Calculated properties

We ran HISS on monoclinic AgBr3Mn (110) in C2/m, no. 12 (d_slab = 11.5 Å) (remark: doubtful: the result may have an error that comes from the set-up or the analysis) and found that its highest spin moment of any atom is 4.704 μB.
We ran r2SCAN+D3(BJ) on VTaO4 in P2/c and found that its highest spin moment of any atom is 1.628 μB.
When the (010) surface of ZnVO3 in Cmcm (10.2 Å film) is calculated with PBEsol, the highest spin moment of any atom is 0.776 μB.
When Ru substituting for Sn in LiNbO3-type ZnSnO3 in R3c (1 in 8) is calculated with r²SCAN (remark: doubtful: two programs disagree under PBEsol), the highest spin moment of any atom is 1.294 μB.
We ran vdW-DF2 on CrBr2 in P42/mnm and found that its highest spin moment of any atom is 3.678 μB.
When phosphorus incorporated on the zinc sublattice in wolframite-type zinc tungstate (on 1 of 8 sublattice sites) is calculated with CAM-B3LYP (remark: doubtful: differences from other cells or methods may come from unequal k-meshes, smearings or other settings), the highest spin moment of any atom is 0.453 μB.
We ran r²SCAN on a neutral titanium antisite on the lead site (site 2 of 3) in trigonal O9Pb3TiZr2 in P3m1, no. 156 (30-site supercell) (remark: doubtful) and found that its highest spin moment of any atom is 1.051 μB.
When the (001) facet of Ruddlesden–Popper potassium tetrafluoronickelate(II) (d_slab = 13.0 Å) is calculated with PBEsol (remark: not the ground state), the highest spin moment of any atom is 1.647 μB.